Computed values

dried a-SiO₂ with strained, exposed Si sites and 1.4 free OH/nm², reaction PH3 → PH2* + H* (with the H going to the surface's O, opening one of the surface's Si-O bonds), 1.45 nm² supercell, gas pressure 10 Pa | transition-state theory on r2SCAN+rVV10 (remark: this method missed its lab check on sticking probabilities; one patch of a glass that a learned potential made; the product can fall back, so it assumes a further step that takes 1 s; the slab has a lower form) | log10 of the net rate per site in s⁻¹, ignoring competing reactions (150 °C) -3.6 | log10 of the net rate per site in s⁻¹, ignoring competing reactions (250 °C) -2.7 | log10 of the net rate per site in s⁻¹, ignoring competing reactions (350 °C) -2.8 | log10 of the net rate per site in s⁻¹, ignoring competing reactions (450 °C) -3.9
amorphous InGaZnO4 of low density (5.53 g/cm³), O atom (bonded to 1 In and 2 Ga; to 2 In and 2 Ga without the defect; 3.68 Å from the defect) at an O vacancy (charge 0; the missing O was bonded to 2 In and 1 Zn; nearest metals In at 1.6 Å, In at 1.9 Å, Zn at 3.4 Å, Zn at 3.4 Å and Zn at 3.5 Å) | r²SCAN (remark: not checked against measurements; a learned potential made the glass; with the core hole its sign may differ) | initial-state O 1s binding-energy shift (relative to its element's mean in the defect-free film) 0.13 eV | initial-state O 1s binding-energy shift (relative to the same atom without the defect) -0.47 eV